[detailed balance with unit sticking on optB88-vdW//rev-vdW-DF2] AlHCl2 adsorbed on the Al/Ni-terminated NiAl(110) surface (remark: the same calculation in rev-vdW-DF2 missed its lab check on binding energies): base-10 logarithm of the desorption rate constant in s⁻¹ at 200 °C = -2.3, base-10 logarithm of the desorption rate constant in s⁻¹ at 300 °C = 1.0, base-10 logarithm of the desorption rate constant in s⁻¹ at 400 °C = 3.2
[r²SCAN+rVV10] Si(100)-(2×1) slab fully H-capped at the dimers, one H per dimer atom, etch step (*O)2(*SiH)SiH + H(g) → (*O)2SiH2 + *SiH• (H• breaking the Si-Si dimer bond; O inserted in two of its back bonds), 1.18 nm^2 surface supercell (remark: this method missed its lab check on barriers; no saddle was found; semilocal DFT tends to lower or remove radicals' barriers): activation energy from the initial state = 0.00 eV